ZrSe₂ [P4₂/nmc, tetragonal]; DFT-PBE; frequency of the lowest Γ-point optical mode (negative values denote imaginary frequencies) -49.56 1/cm
CaCdO₂ [P4/mmm, tetragonal], on the lattice of CaCuO2; MACE-MPA-0 (machine-learned potential); frequency of the lowest Γ-point optical mode (negative values denote imaginary frequencies) -271.1 1/cm
MoSeTe [P6̄m2, hexagonal], -1% biaxial strain in the (0001) plane; rev-vdW-DF2; frequency of the lowest Γ-point optical mode (negative values denote imaginary frequencies) 26.79 1/cm
Al2AsSb [R3m]; SevenNet-0 (machine-learned potential); frequency of the lowest Γ-point optical mode (negative values denote imaginary frequencies) 67.50 1/cm
Al₄C₂Ge [R3m, rhombohedral]; PET-MAD-S 1.6 (machine-learned potential); frequency of the lowest Γ-point optical mode (negative values denote imaginary frequencies) 67.27 1/cm
Ta₃VSe₁₀ [Pm, monoclinic]; PET-MAD-S 1.6 (machine-learned potential); frequency of the lowest Γ-point optical mode (negative values denote imaginary frequencies) -79.47 1/cm
LiInO₂ [R3̄m, rhombohedral]; MACE-MPA-0 (machine-learned potential); frequency of the lowest Γ-point optical mode (negative values denote imaginary frequencies) 77.17 1/cm
Mg₇Hf [Fm3̄m, cubic]; MACE-MPA-0 (machine-learned potential); frequency of the lowest Γ-point optical mode (negative values denote imaginary frequencies) 78.27 1/cm
Pb₃Zr₂O₇ [I4/mmm, tetragonal]; r2SCAN+rVV10; frequency of the lowest Γ-point optical mode (negative values denote imaginary frequencies) -111.0 1/cm
LiMg₂Pt [Fm3̄m, cubic]; revPBE; frequency of the lowest Γ-point optical mode (negative values denote imaginary frequencies) 148.9 1/cm
Sn₂CdHgTe₄ [Cm, monoclinic]; PET-OMat-S (machine-learned potential); frequency of the lowest Γ-point optical mode (negative values denote imaginary frequencies) 24.91 1/cm
Sb₂S₃, nanosheet, -0.5% biaxial strain in its plane; PET-OMat-S (machine-learned potential); frequency of the lowest Γ-point optical mode (negative values denote imaginary frequencies) 46.81 1/cm